Simulation summary

Crystal & Space group & Theory & Lattice vibrational free energy at 50 K [meV atom⁻¹] & Lattice vibrational free energy at 100 K [meV atom⁻¹] & Lattice vibrational free energy at 200 K [meV atom⁻¹] & Lattice vibrational free energy at 298 K [meV atom⁻¹] & Lattice vibrational free energy at 600 K [meV atom⁻¹] & Lattice vibrational free energy at 1000 K [meV atom⁻¹] \\
\hline
Mg3Se2S & Cc & r2SCAN+rVV10 & 39 & 36 & 19 & -7 & -128 & -348 \\